Simulation summary

With PBEsol, we obtain for Cu4 La1 P3 (P4/nmm, #129) (r2SCAN structure) a G/A (ballistic) across (001) of 0.194 ×10¹⁵ S/m², a G/A (ballistic) across (100) of 0.234 ×10¹⁵ S/m², a G/A (ballistic) across (110) of 0.255 ×10¹⁵ S/m², a G/A (ballistic) across (101) of 0.246 ×10¹⁵ S/m² and a G/A (ballistic) across (111) of 0.261 ×10¹⁵ S/m². With optB88-vdW//rev-vdW-DF2, we obtain for the reaction C2* → 2 C* on Si-terminated tetragonal MoSi2(112) (remark: not checked against measurements; the surface itself rearranges) an energy of reaction with all species adsorbed separately of 0.42 eV. With r2SCAN+rVV10, we obtain for Ca-doped polar orthorhombic (Pca2_1) Hf0.5Zr0.5O2 with Ca on 3.12% of cation sites, compensating vacancies on 1.56% and uncompensated vacancies on 1.56% of the O sites (stress-free, one quasi-random Zr16Hf15CaO62 cell) a cell volume normalized per cation site of 33.58 Å^3 and a mean polar displacement of the anions from their fluorite sites of 0.268 angstrom. With harmonic transition-state theory on optB88-vdW//rev-vdW-DF2, we obtain for *SiI3N(C(CH3)(NCH3))(CH3) dissociation to *Me-amd + *SiI3 on the Si termination of RhSi(011) (MnP-type cell with b < a < c) (Me-amd: N,N'-dimethylacetamidinate) (remark: the same calculation in rev-vdW-DF2 missed its lab check on barriers; only an estimate, as no saddle converged; a reactant or product has no intact minimum; further bonds break past the saddle) a log₁₀ of the surface reaction probability per collision from the gas phase at 300 °C of 0.0.